{"compound": "SiH₃Cl* → SiH₂Cl* + H* on Br-precovered, Si-terminated NbSi₂(101̄2) (6.5 Br/nm²)", "system": "A = 1.53 nm²", "method": "optB88-vdW//rev-vdW-DF2", "remark": "the same calculation in rev-vdW-DF2 missed its lab check on clean surfaces' barriers; the surface itself rearranges; the layer rearranges into a higher form than its reference, and a lower one may exist; getting through the layer probably has a higher barrier; it binds differently on the clean surface", "ΔE_a,app (covered − clean), with gas-phase reference states [eV]": 1.39}
{"compound": "surface reaction SiH₂I₂* → SiHI₂* + H* over IrSi(011), Si-terminated, axes b < a < c, with a preadsorbed Cl density of 8.9 per nm²", "system": "A = 1.57 nm²", "method": "rev-vdW-DF2", "remark": "this method missed its lab check on clean surfaces' barriers; only an estimate, as no saddle converged; it binds differently on the clean surface", "ΔE_a,app (covered − clean), with gas-phase reference states [eV]": 1.22}
{"compound": "the reaction CH3CH2I* → CH3CHI* + H* on Rh(111) precovered with 1.9 (MeCp) per nm²", "system": "1.57 nm² cell", "method": "RPBE//rev-vdW-DF2", "remark": "only an estimate, as no saddle converged; the clean surface's cell may differ in width; the clean surface's value is doubtful; further bonds break past the saddle; the top lies below the separated reactants or products", "ΔE_a,app (covered − clean), with gas-phase reference states [eV]": 0.53}
{"compound": "elementary step HI_ad → H_ad + I_ad on the Ru(0001) surface in the presence of 2.9 coadsorbed PF₃ per nm²", "system": "A = 1.02 nm²", "method": "rev-vdW-DF2", "remark": "this method missed its lab check on clean surfaces' barriers; the clean surface's value is doubtful; the saddle is mainly another motion than the bond's breaking", "ΔE_a,app (covered − clean), with gas-phase reference states [eV]": -0.21}
{"compound": "dissociation of adsorbed OH into H* and O* on Ir(211) at an O precoverage of 9.1 nm⁻²", "system": "A = 1.09 nm²", "method": "RPBE//rev-vdW-DF2", "remark": "the layer has a lower arrangement that the search missed; the layer rearranges into a higher form than its reference, and a lower one may exist; the search may have missed a lower arrangement of the layer", "ΔE_a,app (covered − clean), with gas-phase reference states [eV]": 1.32}
{"compound": "reaction Mo((CH3)3CN)2Cl2* + Al* → Mo((CH3)3CN)2Cl* + AlCl* on Mo(110) precovered with 14.3 Al per nm²", "system": "A = 1.75 nm²", "method": "r²SCAN+rVV10//rev-vdW-DF2", "remark": "the same calculation in rev-vdW-DF2 missed its lab check on clean surfaces' barriers; the clean surface was searched harder than the layer; the clean surface's cell may differ in width; the clean surface's value is doubtful", "ΔE_a,app (covered − clean), with gas-phase reference states [eV]": 3.57}
{"compound": "the reaction PtF4* → PtF3* + F* on Si-terminated PtSi(011) (axes b < a < c) precovered with 12.7 Pt per nm²", "system": "1.58 nm² cell", "method": "optB88-vdW//rev-vdW-DF2", "remark": "the same calculation in rev-vdW-DF2 missed its lab check on clean surfaces' barriers; the layer has a lower arrangement that the search missed; the surface itself rearranges; counts from the reactant's rearranged layer; the top may be too high, as its layer is in a higher form than the reactant's; the layer is metastable; the top lies below the separated reactants or products", "ΔE_a,app (covered − clean), with gas-phase reference states [eV]": 1.56}
{"compound": "reaction W(cyclo[CCHCHCHCHCH])* → W* + cyclo[CCHCHCHCHCH]* on Si-terminated tetragonal WSi2(112) precovered with 14.5 Si per nm²", "system": "A = 1.24 nm²", "method": "optB88-vdW//rev-vdW-DF2", "remark": "the same calculation in rev-vdW-DF2 missed its lab check on clean surfaces' barriers; the search may have missed a lower arrangement of the layer; the clean surface's value is doubtful", "ΔE_a,app (covered − clean), with gas-phase reference states [eV]": 0.06}